Mo [#229], interstitial N paired with Mn substituting for Mo, 108-site cell, d_pair = 3.52 Å, 2 host neighbors in common, CN(N–Mo) = 6 by r²SCAN (remark: not checked against measurements; the functionals find different magnetic states; this functional magnetizes the host in some of these cells, perhaps spuriously; the interaction reaches far, so further shells and periodic images may matter) -> Eb (positive if bound) 0.153 eV
one cadmium atom on an unsupported InSe monolayer with one selenium vacancy on the upper side by rev-vdW-DF2 on r²SCAN+rVV10 geometries (remark: the same calculation in r2SCAN+rVV10 missed its lab check; a lower state that displaces an atom of the sheet isn't counted) -> binding energy at the most stable site, relative to the free atom (positive = bound) 0.24 eV, energy relative to an adatom on the pristine sheet at its deepest site -0.09 eV
single Cs atom on freestanding 1T-HfSe2 monolayer with two Se vacancies at nearest sites on opposite faces by rev-vdW-DF2 on r²SCAN+rVV10 geometries (remark: the same calculation in r2SCAN+rVV10 missed its lab check; the empty opening is metastable) -> binding energy at the most stable site, relative to the free atom (positive = bound) 2.48 eV, transition-state energy for penetration relative to the free atom 0.30 eV, energy relative to an adatom on the pristine sheet at its deepest site 0.22 eV, transition-state energy for passing through the sheet, relative to an adatom on the pristine sheet 2.99 eV
Pb single atom on a free-standing 1H-MoS2 monolayer with a single O-for-S substitution in the top S layer by HSE06+rVV10 on r²SCAN+rVV10 geometries (remark: the same calculation in r2SCAN+rVV10 missed its lab check) -> binding energy at the most stable site, relative to the free atom (positive = bound) 1.27 eV, transition-state energy for penetration relative to the free atom 4.75 eV, energy relative to an adatom on the pristine sheet at its deepest site -0.16 eV, transition-state energy for passing through the sheet, relative to an adatom on the pristine sheet 5.85 eV
one Br atom on free-standing graphene with a divacancy whose 4 rim atoms are replaced by N and O in turn by rev-vdW-DF2 on r²SCAN+rVV10 geometries (remark: barely checked against measurements) -> binding energy at the most stable site (relative to the free atom, positive if bound) 1.15 eV, deepest-site energy with respect to half a Br2 molecule 0.09 eV, deepest-site energy referenced to an adatom on the defect-free sheet -0.28 eV
AlRu [#221], interstitial N-N pair, CsCl-type structure, 108-site supercell, separation 3.65 Å, 1 shared host neighbour, each N with 2 Al and 4 Ru neighbours by PBEsol on rescaled r²SCAN geometries (remark: not checked against measurements) -> Eb (positive if bound) -0.083 eV
one Y atom on free-standing monolayer h-BN with a 21.8° tilt boundary of pentagons and heptagons, with N-N bonds by r²SCAN+rVV10 (remark: this method missed its lab check) -> binding energy at the most stable site, relative to the free atom (positive = bound) 3.79 eV, relative energy of the deepest site (zero: Y atom in its bulk) 0.54 eV, energy relative to an adatom on the pristine sheet at its deepest site -3.18 eV
one O atom on a free-standing trigonal-prismatic (1H) WSe2 monolayer with one missing Se in each face at the closest possible spacing by RPBE-D3(0) on r²SCAN+rVV10 geometries (remark: barely checked against measurements) -> binding energy at the most stable site (relative to the free atom, positive if bound) 6.66 eV, deepest-site energy with respect to half an O2 molecule -3.78 eV, deepest-site energy referenced to an adatom on the defect-free sheet -4.17 eV
isolated C atom on unsupported graphene with a DV defect by r²SCAN+rVV10 (remark: barely checked against measurements; a lower site may be missing) -> binding energy at the most stable site (relative to the free atom, positive if bound) 8.03 eV, deepest-site energy referenced to an adatom on the defect-free sheet -7.03 eV
one Re atom on free-standing monolayer 1H-MoTe2 with two Te vacancies, one in each face and as close as they can be by r²SCAN+rVV10 (remark: this method missed its lab check) -> binding energy at the most stable site, relative to the free atom (positive = bound) 5.74 eV, relative energy of the deepest site (zero: Re atom in its bulk) 2.22 eV, energy relative to an adatom on the pristine sheet at its deepest site -4.26 eV
Al2Cu [#140], Cl-O complex (off-center substitutional Cl at the Al site, interstitial O), θ phase, 96-site supercell, Cl–O distance 5.88 Å, no common host neighbours, Cl coordinated by 3 Al and O by 4 Al by RPBE on rescaled r²SCAN geometries (remark: not checked against measurements; the lone Cl has another site of nearly the same energy; may include binding to the vacancy beside Cl; may not be converged with the k-mesh) -> Eb (positive if bound) 0.056 eV
Co [#225], interstitial O paired with Ti substituting for Co, 108-site cell, d_pair = 1.83 Å, 3 host neighbors in common, CN(O–Co) = 3 by PBEsol on rescaled r²SCAN geometries (remark: not checked against measurements) -> Eb (positive if bound) -0.083 eV
one rhenium atom on an unsupported 1H-MoSe2 monolayer with two neighbouring columns of selenium removed by r²SCAN+rVV10 (remark: this method missed its lab check) -> binding energy at the most stable site, relative to the free atom (positive = bound) 6.12 eV, relative energy of the deepest site (zero: Re atom in its bulk) 1.84 eV, energy relative to an adatom on the pristine sheet at its deepest site -4.80 eV
one Pb atom on free-standing graphene with a divacancy whose 4 rim atoms are replaced by O by r²SCAN+rVV10 (remark: this method missed its lab check) -> binding energy at the most stable site, relative to the free atom (positive = bound) 0.76 eV, relative energy of the deepest site (zero: Pb atom in its bulk) 2.34 eV, energy relative to an adatom on the pristine sheet at its deepest site -0.29 eV
Ru [#194], Cl–Cl complex, with each Cl sitting off-centre in its own Ru vacancy,, 96-site cell, d = 2.81 Å (sites 2.65 Å apart), no host neighbours in common, CN(Cl–Ru) = 4 for each Cl by PBEsol on rescaled r²SCAN geometries (remark: the same calculation in r2SCAN missed its lab check on indium's pairs in Cu and Ag; may include binding to the vacancy beside Cl) -> Eb (positive if bound) 1.091 eV
one rhenium atom on an unsupported 1H-MoS2 monolayer with two neighbouring columns of sulfur removed by r²SCAN+rVV10 (remark: this method missed its lab check; at its deepest site the atom has taken the place of one Mo, which it pushed off) -> binding energy at the most stable site, relative to the free atom (positive = bound) 5.91 eV, relative energy of the deepest site (zero: Re atom in its bulk) 2.05 eV, energy relative to an adatom on the pristine sheet at its deepest site -4.22 eV
Rh [#225], interstitial H paired with Al substituting for Rh, 108-site cell, d_pair = 3.30 Å, 3 host neighbors in common, CN(H–Rh) = 6 by PBEsol on rescaled r²SCAN geometries (remark: not checked against measurements) -> Eb (positive if bound) 0.052 eV
lone In atom on unsupported monolayer 1H-MoS2 with one S vacancy on the upper face, under 2% in-plane biaxial tension by RPBE on r²SCAN+rVV10 geometries (remark: the same calculation in r2SCAN+rVV10 missed its lab check) -> binding energy at the most stable site, relative to the free atom (positive = bound) 1.90 eV, energy relative to an adatom on the pristine sheet at its deepest site -0.92 eV
one strontium atom on an unsupported 1H-MoSe2 monolayer with two neighbouring columns of selenium removed by RPBE on r²SCAN+rVV10 geometries (remark: the same calculation in r2SCAN+rVV10 missed its lab check) -> binding energy at the most stable site, relative to the free atom (positive = bound) 2.90 eV, transition-state energy for penetration relative to the free atom -1.72 eV, energy relative to an adatom on the pristine sheet at its deepest site -2.49 eV, transition-state energy for passing through the sheet, relative to an adatom on the pristine sheet -1.31 eV
single boron atom on a pristine suspended single-layer 1H-MoS2 membrane by RPBE-D3(0) on r²SCAN+rVV10 geometries (remark: barely checked against measurements) -> binding energy at the most stable site (relative to the free atom, positive if bound) 2.76 eV
NiSi [Pnma], Pt-N pair (Pt on Ni's site and N off-centre on a vacant Ni site), MnP type structure, 96-site supercell, 3.44 Å apart, on lattice sites 2.65 Å apart, sharing no host neighbours, N beside 3 Si and 1 Ni by r²SCAN (remark: not checked against measurements; may include binding to the vacancy beside N) -> Eb (positive if bound) 0.357 eV
single Re atom on freestanding 1T-ZrS2 monolayer with one S vacancy in the top S layer by rev-vdW-DF2 on r²SCAN+rVV10 geometries (remark: the same calculation in r2SCAN+rVV10 missed its lab check) -> binding energy at the most stable site, relative to the free atom (positive = bound) 5.29 eV, transition-state energy for penetration relative to the free atom -3.40 eV, energy relative to an adatom on the pristine sheet at its deepest site -0.50 eV, transition-state energy for passing through the sheet, relative to an adatom on the pristine sheet 1.38 eV
Ca single atom on defective free-standing 1H-MoTe2 monolayer with one missing Mo atom by r²SCAN+rVV10 (remark: this method missed its lab check) -> binding energy at the most stable site, relative to the free atom (positive = bound) 5.16 eV, transition-state energy for penetration relative to the free atom -2.54 eV, relative energy of the deepest site (zero: Ca atom in its bulk) -2.92 eV, energy at the through-sheet saddle point with respect to bulk calcium -0.30 eV, energy relative to an adatom on the pristine sheet at its deepest site -3.77 eV, transition-state energy for passing through the sheet, relative to an adatom on the pristine sheet -1.15 eV
one B atom on free-standing monolayer h-BN with a 21.8° tilt boundary of pentagons and heptagons, with B-B bonds, two-sided asymmetry of the relaxed defect, with one side defined as upper by HSE06-D3(BJ) on r²SCAN+rVV10 geometries (remark: barely checked against measurements) -> binding energy at the most stable site (relative to the free atom, positive if bound) 2.80 eV, deepest-site energy referenced to an adatom on the defect-free sheet -2.21 eV